Relaxed structures from a DFT study of CHCCH adsorbed on Ir(100)

They can include metastable forms and reference structures, such as a clean host or a free molecule. Learned potentials proposed many of the starting structures, and made any amorphous part.

A slab (C3H2Ir80), relaxed in rev-vdW-DF2 with the first 48 atoms held:
85
Lattice="10.9144 0 0 0 10.9144 0 0 0 22.5" pbc="T T F"
Ir 0 0 6
Ir 2.729 0 6
Ir 5.457 0 6
Ir 8.186 0 6
Ir 0 2.729 6
Ir 2.729 2.729 6
Ir 5.457 2.729 6
Ir 8.186 2.729 6
Ir 0 5.457 6
Ir 2.729 5.457 6
Ir 5.457 5.457 6
Ir 8.186 5.457 6
Ir 0 8.186 6
Ir 2.729 8.186 6
Ir 5.457 8.186 6
Ir 8.186 8.186 6
Ir 1.364 1.364 7.929
Ir 4.093 1.364 7.929
Ir 6.822 1.364 7.929
Ir 9.55 1.364 7.929
Ir 1.364 4.093 7.929
Ir 4.093 4.093 7.929
Ir 6.822 4.093 7.929
Ir 9.55 4.093 7.929
Ir 1.364 6.822 7.929
Ir 4.093 6.822 7.929
Ir 6.822 6.822 7.929
Ir 9.55 6.822 7.929
Ir 1.364 9.55 7.929
Ir 4.093 9.55 7.929
Ir 6.822 9.55 7.929
Ir 9.55 9.55 7.929
Ir 0 0 9.859
Ir 2.729 0 9.859
Ir 5.457 0 9.859
Ir 8.186 0 9.859
Ir 0 2.729 9.859
Ir 2.729 2.729 9.859
Ir 5.457 2.729 9.859
Ir 8.186 2.729 9.859
Ir 0 5.457 9.859
Ir 2.729 5.457 9.859
Ir 5.457 5.457 9.859
Ir 8.186 5.457 9.859
Ir 0 8.186 9.859
Ir 2.729 8.186 9.859
Ir 5.457 8.186 9.859
Ir 8.186 8.186 9.859
Ir 1.364 1.347 11.818
Ir 4.084 1.377 11.822
Ir 6.821 1.371 11.823
Ir 9.559 1.377 11.822
Ir 1.365 4.08 11.827
Ir 4.087 4.096 11.832
Ir 6.821 4.089 11.828
Ir 9.556 4.096 11.832
Ir 1.364 6.825 11.811
Ir 4.099 6.822 11.808
Ir 6.822 6.816 11.816
Ir 9.544 6.822 11.808
Ir 1.364 9.544 11.807
Ir 4.099 9.551 11.803
Ir 6.821 9.552 11.814
Ir 9.544 9.551 11.803
Ir 5.453 2.726 13.644
Ir 8.189 2.726 13.644
Ir 5.458 5.465 13.64
Ir 8.185 5.465 13.64
Ir 2.733 8.194 13.627
Ir 5.456 8.189 13.634
Ir 8.187 8.189 13.634
Ir 10.91 8.194 13.628
Ir 2.74 10.873 13.626
Ir 5.458 10.911 13.636
Ir 8.185 10.911 13.636
Ir 10.903 10.874 13.626
Ir 2.752 5.497 13.697
Ir 10.891 5.496 13.698
Ir 2.749 2.662 13.784
Ir 10.893 2.662 13.785
C 1.365 3.704 15.129
C 1.365 5.107 15.212
C 1.365 2.37 15.362
H 1.367 1.694 16.214
H 1.365 5.65 16.163
